DFT results

With hybrid DFT (HSE06), we obtain for V_Br⁰ in Rb2NaRhBr6 [P-3m1] (supercell size: 30 atoms) a calculated largest gap near EF of 2.209 eV, a calculated highest occupied to lowest unoccupied eigenvalue gap of 2.209 eV, a net spin magnetisation per cell of 1 μ_B and a highest spin magnetic moment among all atomic sites of 0.759 μ_B.

Calculations on a neutral O interstitial in BaOsTeO6 [P312] (27-atom cell) with hybrid DFT (HSE06) yield a calculated largest gap near EF of 1.550 eV, a calculated highest occupied to lowest unoccupied eigenvalue gap of 1.550 eV, a net spin magnetisation per cell of 2 μ_B and a highest spin magnetic moment among all atomic sites of 0.620 μ_B.